First-principles data

HSE06 predicts that a pair made of Hf incorporated on the In sublattice and the O self-interstitial (Hf_{In}–Oᵢ) in InGaZnO₄ (space group #10) (ordered-cation model, ground-state structure for each q) (remark: not checked against measurements) has a transition level above valence band (+2/+1) of 0.57 eV, a pressure coefficient of the transition level's height above the valence band (+2/+1) of -34 meV/GPa and a pressure coefficient of the transition level's depth below the conduction band (+2/+1) of 57 meV/GPa. HSE06 predicts that interstitial Pd in ZrO2 (space group Pca21) (remark: a lower state may be missing; less sure for a partly filled d or f shell; the host's gap may be too narrow; this method missed its lab check) has a transition level above valence band (+4/+2) of 1.31 eV, a transition level below conduction band (+4/+2) of 4.22 eV, a transition level above valence band (+2/+1) of 2.52 eV, a transition level below conduction band (+2/+1) of 3.01 eV, a transition level above valence band (+1/0) of 2.96 eV and a transition level below conduction band (+1/0) of 2.57 eV. HSE06 on r2SCAN geometries gives an Al atom inserted into amorphous Al₃O₃N (energetically preferred site of each cell, arithmetic mean over cells) (remark: not checked against measurements; a learned potential made the glass; a charge between them is left out, as it didn't stay on the guest) a transition level above valence band (+3/+1) of 3.07 eV. r2SCAN+rVV10 with spin–orbit coupling gives Zn_Mo in free-standing monolayer 2H-MoSe₂ (remark: such values missed their lab check) a transition level above valence band (-1/-2) of 1.76 eV, a transition level below conduction band (-1/-2) of -0.30 eV and a transition level relative to the vacuum level (-1/-2) of -3.72 eV. DD-RSH-CAM gives Cr incorporated on the Ta sublattice (CrTa) in anosovite-type Ta₃N₅ (8f site, 6-fold N coordination, ⟨d⟩ = 2.09 Å) (remark: less sure for a partly filled d or f shell; a charge may not be stable; this method missed its lab check) a transition level above valence band (0/-1) of 0.44 eV, a transition level below conduction band (0/-1) of 1.86 eV, a transition level above valence band (-1/-2) of 0.60 eV and a transition level below conduction band (-1/-2) of 1.70 eV. HSE06 gives Ti adsorbed on free-standing single-layer GaSe (remark: such values missed their lab check) a transition level above valence band (+2/+1) of 0.50 eV, a transition level below conduction band (+2/+1) of 2.35 eV and a transition level relative to the vacuum level (+2/+1) of -5.82 eV. r2SCAN+rVV10 with spin–orbit coupling gives Fe adatom on a freestanding 2H-MoS₂ monolayer (remark: such values missed their lab check) a transition level above valence band (0/-1) of 2.07 eV, a transition level below conduction band (0/-1) of -0.34 eV and a transition level relative to the vacuum level (0/-1) of -4.05 eV. Experimentally, GaP (F-43m) has a defect level below the conduction band of 0.5 eV (for Ti, acceptor). HSE06 predicts that Ti incorporated on the Ga sublattice (TiGa) in zinc-blende GaP (space group #216) (charge-state-specific ground-state geometry) (remark: not checked against measurements) has a transition level above valence band (0/-1) of 1.54 eV, a pressure coefficient of the transition level's height above the valence band (0/-1) of 6 meV/GPa and a pressure coefficient of the transition level's depth below the conduction band (0/-1) of -26 meV/GPa. DD-r2SCAN gives Br on O's site in α-Al2O3 (space group R-3c) (net spin 1 μB at charge +2 and 0 μB at charge +1, in a metastable form at charge +2) (remark: one charge is never the lowest (negative U)) a transition level above valence band (+2/+1) of 1.30 eV and a transition level below conduction band (+2/+1) of 8.85 eV. Experiment gives GaAs (zincblende, F-43m) a defect level above the valence band of 0.028 eV (for Mg, acceptor, Ga site). r2SCAN with HSE06 band edges + a hydrogenic model with r2SCAN's band mass predicts that Mg incorporated on the Ga sublattice (MgGa) in zinc-blende GaAs (space group #216) (remark: spin-orbit coupling matters here, and is left out; this method missed its lab check) has a transition level above valence band (0/-1) of 0.03 eV and a transition level below conduction band (0/-1) of 1.33 eV. DD-RSH-CAM predicts that Ba incorporated on the Ga sublattice (BaGa) in hexagonal GaN (remark: this method missed its lab check) has a transition level above valence band (+1/0) of 0.96 eV, a transition level below conduction band (+1/0) of 2.67 eV, a transition level above valence band (0/-1) of 1.48 eV and a transition level below conduction band (0/-1) of 2.16 eV. r2SCAN with HSE06 band edges + a polaron self-interaction correction predicts that interstitial Ti in bixbyite In2O3 (space group Ia-3) (remark: a lower state may be missing; less sure for a partly filled d or f shell; an unsure finite-size correction; the host's gap may be too narrow) has a transition level above valence band (+4/+3) of 1.74 eV and a transition level below conduction band (+4/+3) of 0.87 eV. HSE06 gives a pair made of B incorporated on the C sublattice and B incorporated on the C sublattice (BC–BC) in 4H-SiC (charge-state-specific ground-state geometry) (remark: not checked against measurements) a transition level above valence band (+1/0) of 0.11 eV, a pressure coefficient of the transition level's height above the valence band (+1/0) of 0 meV/GPa and a pressure coefficient of the transition level's depth below the conduction band (+1/0) of 2 meV/GPa. DD-RSH-CAM predicts that Co on W's site in 2H-WS2 (space group P63/mmc) (remark: less sure for a partly filled d or f shell; this method missed its lab check) has a transition level above valence band (0/-1) of 0.45 eV, a transition level below conduction band (0/-1) of 1.17 eV, a transition level above valence band (-1/-2) of 0.98 eV and a transition level below conduction band (-1/-2) of 0.64 eV. r2SCAN+rVV10 gives Co interstitial impurity inside a free-standing trigonal-prismatic (2H) WSe₂ monolayer (remark: the same atoms are lower as another defect; such values missed their lab check) a transition level above valence band (+1/0) of -0.09 eV, a transition level below conduction band (+1/0) of 1.79 eV, a transition level relative to the vacuum level (+1/0) of -5.43 eV, a transition level above valence band (0/-1) of 1.04 eV, a transition level below conduction band (0/-1) of 0.66 eV and a transition level relative to the vacuum level (0/-1) of -4.31 eV. HSE06 predicts that Re incorporated on the Si sublattice (ReSi) in β-Si₃N₄ (net magnetization 0 μB (q = -3), 1 μB (q = -4)) (remark: one charge is never the lowest (negative U); an unsure charge correction) has a transition level above valence band (-3/-4) of 5.34 eV and a transition level below conduction band (-3/-4) of 0.43 eV.